{"formula": "dried amorphous SiO2, with strained, exposed Si and 1.4 free OH per nm²", "case": "reaction [C6H5N]H* + MoO2Cl2 → [C6H5N]MoO2Cl* + HCl at a full inhibitor layer of aniline (bound by aniline → C6H6N* + H*; 1.4 per nm²), 1.45 nm² cell, gas at 10 Pa", "xc": "transition-state theory on rev-vdW-DF2//r²SCAN+rVV10", "remark": "not checked against measurements; one patch of a glass that a learned potential made; the slab has a lower form; with estimated vibrations", "log₁₀ of the net reaction rate per surface site (s⁻¹) at 250 °C, side reactions ignored": -7.0, "log₁₀ of the net reaction rate per surface site (s⁻¹) at 400 °C, side reactions ignored": -5.7, "log₁₀ of the net reaction rate per surface site (s⁻¹) at 550 °C, side reactions ignored": -4.9}